Simulation summary

Q: What does rev-vdW-DF2 give for IrCl3(a) → IrCl2(a) + Cl(a) on the Ir(111) surface with a preadsorbed oxygen density of 9.7 atoms/nm² (1.03 nm² surface supercell) (remark: the layer rearranges into a higher form than its reference, and a lower one may exist; the search may have missed a lower arrangement of the layer)?
A: The Ir–Cl distance in the transition state, breaking bond is 2.74 Å, the imaginary frequency of the transition state (magnitude, rigid slab) is 71 cm^-1, the net Bader charge on the adsorbate in the activated complex is -0.21 e and the zero-point vibrational energy correction to the forward reaction barrier is -0.03 eV.

Task: estimate the rev-vdW-DF2 result for the reaction HI* → H* + I* on Si-terminated PtSi(011) (axes b < a < c) precovered with 6.3 I per nm² (surface cell area 1.58 nm²) (remark: this method missed its lab check on clean surfaces' barriers; the surface itself rearranges).
Answer: forward activation barrier from the adsorbed reactant 0.80 eV, reverse barrier referenced to the products adsorbed separately 0.78 eV and transition-state energy referenced to the vapor-phase reactant 0.55 eV